Simulation summary

Crystal, System, Functional, Remark, Shift in electron barrier height (positive if the EWF increases) [eV]
O_N substitutional defect in the TiN(111)/m-HfO₂(001)/TiN(111) heterostructure, "0.8 Å from the outer electrode plane, interface 1, nearest neighbours 6 Ti, 6.3×10¹³ per cm²", DFT (PBEsol), one site in one model; the defect moves or rebonds away from this site; the oxide holds a little charge at the Fermi level; only its sign was checked against measurements, 0.06